Calculated properties

Calculations on phosphorus at an interstitial site (P$_{\mathrm{i}}$) in zinc-blende AlAs [F$\bar{4}$3m, no. 216] with DD-RSH-CAM (remark: the guest may have taken a host atom's site; this charge state isn't settled) yield a distance from the P atom to its nearest neighbour, As (charge +2) of 2.32 Å.
With r2SCAN+rVV10, we obtain for phosphorus at an interstitial site (P$_{\mathrm{i}}$) in zinc-blende InAs [F$\bar{4}$3m, no. 216] a distance from the P atom to its nearest neighbour, As (charge +1) of 2.31 Å.
With DD-RSH-CAM, we obtain for phosphorus at the indium position (P$_{\mathrm{In}}$) in AlIn$_3$As$_4$ [P$\bar{4}$3m, no. 215] (chemically ordered alloy) a distance from the P atom to its nearest neighbour, As (charge +2) of 2.37 Å and a displacement of the P atom from the lattice site (charge +2) of 0.02 Å.
Calculations on phosphorus at the boron position (P$_{\mathrm{B}}$) in cubic BAs [F$\bar{4}$3m, no. 216] with DFT-HSE06 yield a distance from the P atom to its nearest neighbour, As (charge +2) of 2.28 Å, a displacement of the P atom from the lattice site (charge +2) of 0.04 Å, a distance from the P atom to its nearest neighbour, As (charge +1) of 2.28 Å, a displacement of the P atom from the lattice site (charge +1) of 0.07 Å, a distance from the P atom to its nearest neighbour, As (charge 0) of 2.29 Å and a displacement of the P atom from the lattice site (charge 0) of 0.16 Å.
Calculations on phosphorus at an interstitial site (P$_{\mathrm{i}}$) in GeAsSe [Pnna, no. 52] with DFT-HSE06 (remark: the guest may have taken a host atom's site) yield a distance from the P atom to its nearest neighbour, As (charge +3) of 2.36 Å and a distance from the P atom to its nearest neighbour, As (charge +2) of 2.35 Å.